Calculated properties

Calculations on NbRuN2 (space group P-6) with rSCAN yield a density of states within about 0.4 eV of the Fermi level of 0.578 states/eV per atom.
With DFT-PBEsol, we obtain for MnFe2Pt9 (space group P4/mmm) a density of states within about 0.4 eV of the Fermi level of 0.919 states/eV per atom, a spin polarisation near the Fermi level of -18.20 % and a largest spin moment on one atom of 3.674 μB.
Calculations on ordered W0.25Mo0.75Te2 (space group Pm) (-0.5% uniaxial strain along [010]) with PBE+D3(BJ) yield a density of states within about 0.4 eV of the Fermi level of 0.356 states/eV per atom, an energy relative to the unstrained cell of 0.223 meV/atom and a uniaxial stress, positive in tension of -0.486 GPa.
Calculations on Hf6C5 (space group C2/m) with rSCAN yield a density of states within about 0.4 eV of the Fermi level of 0.212 states/eV per atom.
With DFT (LDA), we obtain for Mn3SnN (space group R-3m) (+2.4% biaxial strain in the (0001) plane, other dimensions held) a density of states within about 0.4 eV of the Fermi level of 0.612 states/eV per atom and a largest spin moment on one atom of 3.142 μB. Measurements on unstrained Mn3SnN (T1 tetragonal (c/a > 1)) find an ordered moment of 3.5 μB (for Mn, Mn(III) site, approximate, preliminary data, neutron diffraction).
Calculations on Cd5HgTe6 (space group P-3m1) with DFT-PBE (remark: doubtful) yield a density of states within about 0.4 eV of the Fermi level of 0.358 states/eV per atom.
With optB88-vdW, we obtain for Ti2Mo2Ge3Si5 (space group Amm2) a density of states within about 0.4 eV of the Fermi level of 0.479 states/eV per atom.
With DFT-PBEsol, we obtain for NiPtCd2Al8 (space group P2/m) (+0.75% biaxial strain in the (001) plane) a density of states within about 0.4 eV of the Fermi level of 0.311 states/eV per atom, an energy relative to the unstrained cell of 0.973 meV/atom and a mean in-plane stress, positive in tension of 1.125 GPa.
Calculations on Co3NiSi8 (space group Pm-3m) with SCAN (remark: doubtful) yield a density of states within about 0.4 eV of the Fermi level of 0.277 states/eV per atom.
With optB88-vdW, we obtain for HfMoTi2O8 (space group Cmmm) a density of states within about 0.4 eV of the Fermi level of 0.293 states/eV per atom, a spin polarisation near the Fermi level of 65.09 % and a largest spin moment on one atom of 1.312 μB.
Calculations on Ba3Mg2Hf3As10 (space group Amm2) with revPBE yield a density of states within about 0.4 eV of the Fermi level of 0.324 states/eV per atom.
Calculations on ordered Ta0.5Nb0.5N (space group P3m1) with r2SCAN+rVV10 yield a density of states within about 0.4 eV of the Fermi level of 0.269 states/eV per atom.